{"compound": "RePr3O8", "space_group": "P21/c, No. 14", "method": "r2SCAN shifted to the HSE06 gap", "refractive index (589 nm, nearly ⊥ ab plane)": 2.42, "refractive index at 589 nm in a direction 6° from the a axis": 2.44, "refractive index n along [010] at λ = 589 nm": 2.47}